cubic ordered Sr0.75Ca0.25Pb3 in Im-3m | DFT (PBEsol) (remark: doubtful: it includes the strain energy of another functional's geometry) | alloy formation enthalpy from the Pm-3m parent compounds SrPb3 and CaPb3: 0.468 meV atom⁻¹
tetragonal ordered Sr0.5Ca0.5Pb3 in P4/mmm | r2SCAN+rVV10 (remark: doubtful: it includes the strain energy of another functional's geometry) | alloy formation enthalpy from the Pm-3m parent compounds SrPb3 and CaPb3: -0.162 meV atom⁻¹